Simulation summary

| formula | space group | system | theory | result |
|---|---|---|---|---|
| rhombohedral aluminium hydride | R3̄c | at 10 GPa | PBEsol | CBM effective mass 0.33 m_e |
| rhombohedral Pb₂S₃SeSn₂ | R3̄m | - | HSE06 | calculated direct band gap 0.244 eV |